DFT results

Task: estimate the PBEsol on HSE06 geometries result for a Bi–Pt defect pair (BiSi–PtSi) in diamond cubic silicon (Fd-3m) (charge 0, spin 1/2, about Cs symmetry, nucleus: Si with 3 Si at 2.32 to 2.35 Å and 1 Pt at 2.33 Å, 2.33 Å from the atom with the most spin) (remark: the ground state is unsure; rough, as it's sensitive to the k-mesh; the isotropic part lacks core polarization).
Answer: ²⁹Si Fermi contact term -1.35 MHz and anisotropic ²⁹Si hyperfine constant b (A∥ = a + 2b) -5.70 MHz

Q: What does DD-PBE0 on HSE06 geometries give for F on C's site next to Ge on Si's site in 4H-SiC (P63mc) (4H polytype, charge 0, spin 1/2, on the hexagonal site of Si and the quasi-cubic site of C, about C1 symmetry, nucleus: Si with 4 C at 1.89 to 1.90 Å, 2.66 Å from the atom with the most spin) (remark: the isotropic part lacks core polarization)?
A: The ²⁹Si Fermi contact term is -18.0 MHz and the anisotropic ²⁹Si hyperfine constant b (A∥ = a + 2b) is -1.99 MHz.